Simulation summary

Task: estimate the DD-RSH-CAM result for a platinum-on-germanium substitution (Pt_Ge) in alpha-quartz GeO₂.
Answer: distance between Pt and its nearest neighbor O in the -1 charge state 1.92 angstrom, off-center distance of the Pt dopant, charge state -1 0.13 angstrom, distance between Pt and its nearest neighbor O in the -2 charge state 1.99 angstrom, off-center distance of the Pt dopant, charge state -2 0.09 angstrom, distance between Pt and its nearest neighbor O in the -4 charge state 2.06 angstrom and off-center distance of the Pt dopant, charge state -4 1.04 angstrom